First-principles data

| crystal | symmetry | system | functional | remark | result |
|---|---|---|---|---|---|
| monoclinic ZrO2 | P21/c, No. 14 | germanium substitutional on zirconium adjacent to a strontium substitutional on zirconium, charge -1, spin 1/2, about C1 symmetry, nucleus: Ge with 6 O at 1.85 to 2.05 Å, part of the defect, 2.92 Å from the atom with the most spin | DD-PBE0 on HSE06 geometries | this charge is never the stable one; the isotropic part lacks core polarization | a_iso(⁷³Ge) 6.81 MHz; ⁷³Ge axial hyperfine parameter b (defined by A∥ = a + 2b) 0.19 MHz |
| monoclinic β-Ga2O3 (C2/m) with 4.17% of the Ga atoms replaced by Se (1.6×10²¹ cm⁻³) | - | periodic supercell, dopant charge state q = 0, site next to 4 O, undoped r2SCAN cell parameters, site point group m, SOC not included | LAK on r2SCAN geometries | not checked against measurements; another form is close in energy, and other methods may prefer it | theoretical E − E_VBM of the second-lowest minority-spin impurity band in the gap, band average 3.38 eV; theoretical minimum of the second-lowest minority-spin dopant-induced band in the gap relative to the valence band maximum 3.34 eV; theoretical upper band edge of the second-lowest minority-spin defect band in the gap, relative to the valence band top 3.41 eV; filling of the second-lowest minority-spin impurity band in the gap 0.0 %; percentage of the second-lowest minority-spin in-gap impurity band on Se 55 %; share of the second-lowest minority-spin intragap impurity band carried by the host atoms adjacent to the Se dopant 32 % |
| α-quartz SiO2(0001) with a geminal silanol density of 9.7 nm⁻² | - | N atom (in C6H20AlN3; bonded to H, 2 C and Al; donating an H bond to O; N-C 1.48 to 1.49 Å, N-Al 1.98 Å) of reacted Al(NMe2)3 (turned into C6H20AlN3 (with H2 from the slab, on O)), adsorbed at a surface density of 0.70 × 10¹⁴ per cm² | HSE06 ΔSCF on r2SCAN+rVV10 geometries | not checked against measurements; other products may be lower | N 1s CLS (reference: N bonded to 2 C and Al in gas-phase Al(N(CH3)2)3) 3.77 eV |
| SnS-type PbSnSSe monolayer in which Sn and S sit on the upper side and Pb and Se on the lower side | - | paraelectric phase, on the ferroelectric lattice | DFT (LDA) | not checked against measurements | E − E_polar 30.49 meV per 4-atom cell |
| a single Ni adatom on Ti(0001) under 3% of biaxial compression | - | - | transition-state theory on RPBE with PBEsol's prefactor | not checked against measurements; probably depends on the cell's size; the clean slab's structure differs between functionals | adatom hop rate per path along the easy diffusion direction at 25 °C 6.8e+09 s⁻¹; adatom hop rate per path along the easy diffusion direction at 100 °C 2.3e+10 s⁻¹; adatom hop rate per path along the easy diffusion direction at 250 °C 8.8e+10 s⁻¹ |
| octafluorocyclobutane adsorbed on Si(100)-(2×1), with one NH2 and one H on each dimer, and every NH2 on the same side of the row | - | molecular adsorbate, areal density 0.85 nm⁻² | rev-vdW-DF2//r2SCAN+rVV10 | not checked against measurements | adsorption energy E_ads (negative = exothermic) -0.26 eV |
| C1 W1 | P-6m2, No. 187 | nitrogen at an interstitial site, N on the C site with the host atom pushed off it, p(NH3) = p(H2) = 1 bar, assuming no compound formation | PBEsol on rescaled r2SCAN geometries | not checked against measurements | log10 of the equilibrium concentration of dissolved N in atoms per host atom at 100 °C -62.5; log10 of the equilibrium concentration of dissolved N in atoms per host atom at 400 °C -34.3; log10 of the equilibrium concentration of dissolved N in atoms per host atom at 800 °C -21.1 |
| ordered Hf0.5Zr0.5O2 | Pc, No. 7 | silicon substitutional on hafnium adjacent to an oxygen self-interstitial, polar orthorhombic phase, Hf and Zr in alternate (001) planes, charge +1, spin 1/2, about C1 symmetry, nucleus: Zr with 7 O at 2.03 to 2.31 Å, 2.91 Å from the atom with the most spin | r2SCAN on HSE06 geometries | this charge is never the stable one | ⁹¹Zr nuclear quadrupole coupling constant (NQCC) -43.4 MHz; N↑ − N↓ in the atom's Voronoi cell 0.001 electrons |
| amorphous oxide of In and Zn in the atomic ratio 1:3 | - | H atom (neighbours Zn at 1.64 Å (which has 3 O), In at 2.07 Å (5 O); nearest O at 2.49 and 2.58 Å) at an O vacancy holding one H (charge -1; as H on metal; the missing O was bonded to 2 In and 2 Zn; nearest metals Zn at 1.9 Å, In at 1.9 Å, Zn at 2.1 Å, In at 2.4 Å and Zn at 2.7 Å) | DFT (r2SCAN) | such values missed their lab check, which had only other elements; a learned potential made the glass; it may ionize in a larger cell; metals trap two of the electrons, and in HSE06 such forms are almost never as stable as charge +1 | ²H C_Q 0.067 MHz; asymmetry ηQ of the quadrupole coupling tensor 0.06 |
| a 4-atom Bi cluster on bare β-Si3N4(0001) | - | lowest flat-lying form | r2SCAN+rVV10 | the surface is metastable, as it has a lower form | min. d(Bi–Bi), intracluster 3.18 Å; minimum distance to surface N atoms 2.17 Å; net Bader charge of the cluster 1.81 e; sum of the Hirshfeld spin moments of the cluster atoms 0.0 μB; energy to detach the cluster from the support with its shape held frozen (positive if bound) 10.08 eV |
| one monolayer of SnSiSe2 in the SnS structure type, oriented with Si,Se above and Sn,Se below | - | geometry optimization started from a polar phase | DFT (LDA) | not checked against measurements; another form is lower than the polar one | armchair-direction cell parameter 4.246 Å; zigzag lattice constant 3.951 Å; distance between the top and bottom atomic planes 2.65 Å; polar shift of the metal sublattice along the armchair direction 0.320 Å; 2D in-plane polarization Pin 323 pC/m; vacuum-to-vacuum electrostatic potential step (top minus bottom) -0.738 V |
| reaction 2 Co(acac)2(g) + 7 Si2Cl6(g) → Co2Si(s) + 13 SiCl2(g) + 6 C2H2(g) + 8 CO(g) + 16 HCl(g) | - | acac: acetylacetonate | ωB97M-V with measured sublimation enthalpies and rev-vdW-DF2's formation energy of the solid | this method missed its lab check | ΔH(298 K) of reaction 51.08 eV |
| monoclinic HfO2 | P21/c | Te on O's site, charge -1, spin 1/2, on the O site with 3 Hf at a mean 2.08 Å, about C1 symmetry, nucleus: O with 4 Hf at 2.13 to 2.21 Å, 2.13 Å from the atom with the most spin | hybrid DFT (HSE06) | - | principal component of A(¹⁷O) with the smallest absolute value 3.23 MHz; ¹⁷O A-tensor eigenvalue of intermediate magnitude 5.11 MHz; ¹⁷O principal hyperfine coupling constant (largest in magnitude) -5.48 MHz; core correction A1c to the ¹⁷O Fermi-contact hyperfine coupling 0.87 MHz |
| reaction chd* → cyclo[CH2CHCHCHCHCH]* + H* on Ru(0001) precovered with 1.3 dmbd per nm² | - | 1.59 nm² cell, chd: 1,3-cyclohexadiene, dmbd: 2,3-dimethylbutadiene | rev-vdW-DF2 | this method missed its lab check on clean surfaces' barriers | forward activation barrier from the adsorbed reactant 0.01 eV |
| single Al adatom at an W-substituted B-type step of Al(111), with every second edge atom replaced by W | - | - | DFT (PBEsol) | the added element's arrangement is assumed | step-foot site energy referenced to the terrace -1.322 eV |
| Si(110)/SiO2/HfO2 stack | - | O atom (bonded to 3 Hf at 2.01 to 2.21 Å; 2.9 Å from the defect's centre; 2.9 Å into the amorphous HfO2 from the SiO2/HfO2 interface nearest the channel's upper face) at an O vacancy (charge 0; 3.5 Å into the amorphous HfO2 from the SiO2/HfO2 interface nearest the channel's upper face) in a stack | hybrid DFT (HSE06) | one small model of the interface | IAO partial charge on O in the ground state -0.78 e |
| Mo | Im-3m, No. 229 | pair of substitutional manganese (replacing molybdenum) and interstitial carbon atoms, separated by 2.13 Å, 4 host atoms adjacent to both, 5 Mo around C, 108-site supercell | DFT (r2SCAN) | the functionals find different magnetic states; this functional magnetizes the host in some of these cells, perhaps spuriously | magnetic moment on the Mn atom 3.42 μB; magnetic moment on the C atom 0.03 μB |
| alpha-Al2O3 | - | carbon substitutional on oxygen adjacent to a fluorine substitutional on oxygen, charge -3, C1 symmetry, atom: the defect's F, with 2 Al as neighbours | DFT (r2SCAN) | - | on-site force constant along the stiffest axis (all other atoms fixed) 18.8 eV/Å²; on-site IFC (intermediate axis, other atoms fixed) 12.2 eV/Å²; minimum principal value of the onsite force-constant tensor Φii (all other atoms clamped) 8.32 eV/Å² |
| In on Si's site with added H near the interface of pseudomorphic Si0.75Ge0.25 on Si(001) | - | 3.4 Å into the Si0.75Ge0.25 from interface 1 | HISS | one site in one model; not checked against measurements | energy gain on capture of a free H atom (positive if bound) without change of the charge state 0 2.36 eV; energy cost of removing the bound H as a free atom with the Fermi energy at the valence band edge Ev of Si0.75Ge0.25 2.36 eV; H binding energy Eb (free-atom reference, positive if bound, EF at Si0.75Ge0.25 midgap) 1.80 eV; H binding energy relative to the gas-phase atom (positive when bound, electron chemical potential at the Si0.75Ge0.25 CBM) 1.21 eV |
| O1 Zn1 | - | copper substitutional on zinc adjacent to a silicon substitutional on zinc, charge +2, spin 1/2, about C1 symmetry, nucleus: O with 1 Cu at 1.88 Å and 3 Zn at 1.98 to 2.00 Å, 1.88 Å from the atom with the most spin | r2SCAN on HSE06 geometries | - | ¹⁷O quadrupole coupling constant -1.47 MHz; N↑ − N↓ in the atom's Voronoi cell 0.082 electrons |
| luzonite Ga0.75Al0.25As | - | antimony substitutional on aluminum, alloy with an ordered atomic arrangement | hybrid DFT (HSE06) | - | transition level ε(1+/2+) measured from the VBM 0.92 eV; transition level ε(1+/2+) measured down from the CBM 0.75 eV; transition level ε(0/1+) measured from the VBM 1.32 eV; transition level ε(0/1+) measured down from the CBM 0.35 eV |
| aqueous conversion of [MoO2(C2HO4)(C2H2O4)(C2O4)]⁻ (distorted octahedral, singlet, ligand bound by 4 carboxyl O, protonated at carboxyl O ×3) to [MoO2(C2HO4)3(H2O)]⁻ (octahedral, singlet, ligand bound by 3 carboxyl O, protonated at carboxyl O ×3) | - | balanced by liquid water; ligand, in any protonation state: oxalate | ωB97M-V/SMD//B3LYP-D4 with no outer waters | not checked against measurements | standard Gibbs energy change at 25 °C 15.0 kJ mol⁻¹ |
| amorphous Ru72B28 with one added Be atom | - | largest-void insertion with ionic relaxation, mean of the per-site values | RPBE on r2SCAN geometries | not checked against measurements; a learned potential made the glass | formation energy in the Be-rich limit (bulk Be reference) -0.59 eV; transition-state solution energy for the easiest hop, relative to bulk beryllium 0.57 eV |
| a-InGaZnO (In:Ga:Zn = 4:1:1) | - | O atom (bonded to 4 In; to 3 In without the defect; 3.51 Å from the defect) at interstitial H (charge -1; as a hydroxyl; nearest metals Zn at 2.5 Å, In at 2.5 Å, In at 2.7 Å, In at 2.8 Å and In at 3.0 Å) | DFT (r2SCAN) | not checked against measurements; a learned potential made the glass; metals trap two of the electrons, and in HSE06 such forms are almost never as stable as charge +1; includes a lasting rearrangement of the glass; without the cell's charged background, about 0.2 eV higher per unit of positive charge; with the core hole its sign may differ | initial-state O 1s core-level binding energy shift relative to the O average in the defect-free film -0.10 eV; initial-state chemical shift of the O 1s XPS binding energy from the same atom's defect-free value 0.15 eV |
| zinc-blende GaP | F-43m | Cr on Ga's site, charge 0, spin 3/2, about C3v symmetry, nucleus: P with 3 Ga at 2.35 Å and 1 Cr at 2.38 Å, 2.38 Å from the atom with the most spin | PBEsol on HSE06 geometries | - | N↑ − N↓ in the atom's Voronoi cell 0.025 electrons |
| C-type Dy2O3 | - | cerium substitutional on dysprosium, site 8a, first coordination shell 6 × O, average site–O distance 2.28 Å | DFT (r2SCAN) | - | distance between Ce and its nearest neighbor O in the 0 charge state 2.38 Å; off-center distance of the Ce dopant, charge state 0 0.00 Å; distance between Ce and its nearest neighbor O in the -1 charge state 2.39 Å; off-center distance of the Ce dopant, charge state -1 0.11 Å |
| Si-H bond oxidation by H2SO5 in aqueous solution (Si cluster model Si(SiH3)(OH)2-H) | - | stepwise oxidation mechanism, with 3 additional explicit waters, etchant as a preformed complex at 1 M | ωB97M-V/C-PCM//B3LYP-D4 | this method missed its lab check | ΔG(separated reactants → reactant complex) at 25 °C 13.2 kJ mol⁻¹; ΔG at 25 °C from the separated reactants to the first transition state (Si–O bond formation with hydrogen transfer) 57.4 kJ mol⁻¹; Gibbs free energy change for forming the intermediate adduct from the separated reactants at 25 °C 38.0 kJ mol⁻¹; ΔG(TS2) relative to separated reactants at 25 °C, H–O forms, Si–H breaks, O–O breaks and 2 H transfers 97.6 kJ mol⁻¹; ΔG of the product complex vs. separated reactants (25 °C) -448.8 kJ mol⁻¹ |
| a-InGaZnO (In:Ga:Zn = 3:2:1) | - | O atom (bonded to 1 In, 1 Ga and 2 Zn at 1.84 to 2.21 Å), no defects, quench #3 | HSE06 on r2SCAN geometries | such values missed their lab check; a learned potential made the glass | ¹⁷O quadrupole coupling C_Q (eQV_zz/h) 1.97 MHz |
| zero-bias junction of w-Al0.67Sc0.33N(0001) with Ti-terminated TiN(111) on both sides | - | 8 cation planes thick, ordered alloy with zigzag chains of the rarer cation, rock-salt TiN strained to fit the film, abrupt single-domain model, with 1/3 H added for each outermost cation at its top interface, polarized toward the top interface | RPBE on r2SCAN+rVV10 geometries | not checked against measurements; the electrode is strained by up to 5.6%; includes any change in the interface's reconstruction | change in total energy upon H addition to the stoichiometric interface, vs. H2 at 0 K, uncorrected -0.75 eV per H added |
| gaseous SeCl(OEt) | - | name: chloro(ethoxo)selenium | binary-encounter-Bethe (BEB) theory on Hartree-Fock orbitals with an ωB97M-V threshold | this method missed its lab check | maximum total ionisation cross section by electron impact 13.4 Å² |
| As1 Ga1 | - | chromium at an interstitial site, 1 × 10^20 defects per cm^3, each with charge +1 and 5 unpaired electrons, no phonon scattering by free carriers | r2SCAN + T-matrix and Boltzmann transport | this method missed its lab check on dopants that give free carriers; the defect's scattering is probably a little low; leaves out scattering by the defect's spin or reorientation | mean inverse phonon lifetime at 0.5 THz from defect-induced force-constant changes alone 0.023 ns⁻¹; mean inverse phonon lifetime at 1 THz from defect-induced force-constant changes alone 0.46 ns⁻¹; mean inverse phonon lifetime at 1.5 THz from defect-induced force-constant changes alone 4.3 ns⁻¹; mean inverse phonon lifetime at 2 THz from defect-induced force-constant changes alone 40 ns⁻¹; mean inverse phonon lifetime at 3 THz from defect-induced force-constant changes alone 27 ns⁻¹; mean inverse phonon lifetime at 4 THz from defect-induced force-constant changes alone 27 ns⁻¹ |
| Nb | Im-3m, No. 229 | Os solute substituting for Nb at the edge dislocation with Burgers vector 1/2⟨111⟩, Burgers vector b = 1/2⟨111⟩, ξ = ⟨112⟩, glide on (110), linear defect density of 1 per 8.0 Å | DFT (PBEsol) | the same calculation in r2SCAN missed its lab check in other metals; only the best place tried, as it's hardly bound or is repelled | defect–dislocation interaction energy, with attraction counted as positive -0.03 eV |